We ran HSE06+BSE on tetragonal Cs₂MgBr₂Cl₂ [#139] and found that its refractive index at 589 nm with excitons is 1.860.

When P_N (site 3 of 3) in trigonal HfTa₅N₆ (hafnium tantalum nitride) [#164] (1 in 24) is calculated with r2SCAN+SOC, the density of states within about 0.4 eV of the Fermi level is 0.292 states/eV per atom.

When rhombohedral Ir-Co-Ni-Ga compound IrCo₂NiGa₄ (112̄0) [#166] (4.1 Å film) is calculated with HSE06, the density of states within about 0.2 eV of the Fermi level is 0.310 states/eV per atom and the largest spin moment on one atom is 1.887 μB.

We ran LDA on the (010) face of orthorhombic TiCoAs (titanium cobalt arsenide) [#62] (5.5 Å film) and found that its density of states within about 0.2 eV of the Fermi level is 1.226 states/eV per atom.

We ran PET-OMat-S (machine-learned potential) on tetragonal Pt-Au-Cu compound Pt₄AuCu (110) [#123] (5.9 Å film) and found that its surface energy is 1.70 J/m2.

We ran r²SCAN on the (100) surface of RuB2 [Pmmn] (7.1 Å film) and found that its mean distance to the nearest neighbour is 1.883 Å, its distance between the film's outermost nuclei is 5.582 Å and its shortest distance between two atoms is 1.713 Å.

When the (010) surface of Ti2ZnGe3 [Amm2] (7.3 Å film) is calculated with PBEsol (remark: doubtful: the cells may differ in a second way, such as a distortion that only some of them made, so their differences needn't come from the stated change), the density of states within about 0.2 eV of the Fermi level is 0.768 states/eV per atom.

We ran rev-vdW-DF2 on Pb_Ga in cubic Co-Ga-Sn compound CoGaSn [#216] (1 in 8) and found that its density of states within about 0.4 eV of the Fermi level is 0.740 states/eV per atom.

When Al_Cu⁰ (next to 6 Al, 4 Cu and 2 Ni) in monoclinic Ni-Cu-Al compound NiCu₅Al₄ [#8] (30-atom cell) is calculated with TM, the density of states within about 0.4 eV of the Fermi level is 0.293 states/eV per atom.

We ran r2SCAN-L on orthorhombic Rb₄I₃BrF₄ [#38] and found that its hole mass (harmonic mean over directions) is 1.522 m_e.

When tetragonal Pt-Ni compound Pt₄Ni₅ [#139] is calculated with PBEsol, the formation energy is -0.06 eV/atom.

We ran HSE06 on tetragonal Ti-Co-Cu compound Ti₄CoCu₃ (100) [#107] (6.4 Å film) and found that its calculated band gap is 0.00 eV.

We ran HSE06 on Fe substituting for Co in TaCoCuAl [P4mm] (1 in 8) and found that its density of states within about 0.4 eV of the Fermi level is 0.401 states/eV per atom.

When orthorhombic Ta₂NbVW₂Mo₂ [#63] is calculated with PET-MAD-S 1.6 (machine-learned potential), the transverse speed of sound in a polycrystal is 2.210 km/s and the elastic Debye temperature is 291.0 K.

When monoclinic YAgSSe [#4] is calculated with PET-MAD-S 1.6 (machine-learned potential), the bulk modulus is 62 GPa.

We ran LDA on orthorhombic Ir-Ni compound Ir₂Ni (001) [#62] (7.9 Å film) and found that its density of states within about 0.2 eV of the Fermi level is 1.754 states/eV per atom.

We ran HSE06 on V_Al⁰ (9-fold site) in trigonal Ir-Cu-Al compound Ir₂Cu₃Al₃ [#156] (32-atom cell) and found that its density of states within about 0.4 eV of the Fermi level is 0.270 states/eV per atom.

When monoclinic Bi₄SnSiO₁₀ [#8] is calculated with SOGGA (remark: doubtful: it includes the strain energy of another functional's geometry), the formation energy is -1.62 eV/atom.

When trigonal BaPtTeO₆ (112̄0) [#149] (10.5 Å film) is calculated with HISS (remark: doubtful: the cells may differ in a second way, such as a distortion that only some of them made, so their differences needn't come from the stated change), the ionization energy is 7.26 eV.

When Cd substituting for In in InB3P2As2 [Amm2] (16.7% Cd) is calculated with TASK, the density of states within about 0.4 eV of the Fermi level is 0.058 states/eV per atom.

When the (100) surface of Co2Pd2Ni5 [C2/m] (15.4 Å film) is calculated with PBEsol, the work function is 4.56 eV.

When Ge_As (site 1 of 2) in orthorhombic Ga₅As₃Se₃ [#25] (1 in 12) is calculated with r2SCAN+D3(BJ)-ATM (remark: doubtful: the moment doesn't fit the electron count, so bands are partly filled on this k-mesh), the calculated widest gap near the Fermi level is 1.001 eV and the calculated gap between filled and empty levels is 0.000 eV. Experimentally, undoped Ga2.5As1.5Se1.5 (alloy, sphalerite, F-43m) has a band gap of 1.6 eV (conductivity and Hall vs temperature).

When Mg6CoNiAu4 [I4/mmm] is calculated with SevenNet-l3i5 (machine-learned potential), the formation energy is -0.39 eV/atom.

When rhombohedral CrNbCN [#160] is calculated with r²SCAN, the volume is 10.1 Å³/atom.

We ran r²SCAN on V_Ni⁰ (next to 10 Fe and 2 Ni) in orthorhombic Fe-Ni compound Fe₅Ni₃ [#65] (32-atom cell) (remark: doubtful: it relaxed to a cell whose proportions differ from the given one's by over 8%) and found that its density of states within about 0.4 eV of the Fermi level is 0.719 states/eV per atom, its spin polarisation near the Fermi level is -61.80 %, its net spin moment of the cell is 64.23 μB and its largest spin moment on one atom is 3.013 μB.

When Sc4AsSb2Bi [P2/m] is calculated with MVS, the density of states within about 0.4 eV of the Fermi level is 0.144 states/eV per atom.

When the (010) face of orthorhombic Sr₂CdSb₂ (strontium cadmium antimonide) [#36] (8.8 Å film) is calculated with r²SCAN, the electron affinity is 2.16 eV.

When Cu_Zn in monoclinic Cd₃ZnS₃Te [#8] (1 in 4) is calculated with LDA (remark: doubtful), the calculated widest gap near the Fermi level is 0.219 eV.

We ran AM05 on tetragonal Fe-Co-Pd-Ni compound Fe₅Co₂Pd₂Ni [#123] and found that its density of states within about 0.4 eV of the Fermi level is 0.893 states/eV per atom, its spin polarisation near the Fermi level is -55.60 % and its largest spin moment on one atom is 2.764 μB.

When the (010) surface of CrRu5 [Cm] (4.0 Å film) is calculated with r²SCAN, the density of states within about 0.2 eV of the Fermi level is 1.142 states/eV per atom.

We ran PBEsol on Bi substituting for S in Mg2CuInS4 [I-42m] (1 in 16) (remark: doubtful) and found that its net spin moment of the cell is 0.333 μB and its largest spin moment on one atom is 0.076 μB.

We ran HSE06+D3(BJ) on Te_I in rhombohedral LaFBrI [#160] (1 in 7) and found that its calculated widest gap near the Fermi level is 2.332 eV, its calculated gap between filled and empty levels is 0.785 eV, its net spin moment of the cell is 1 μB and its largest spin moment on one atom is 0.538 μB.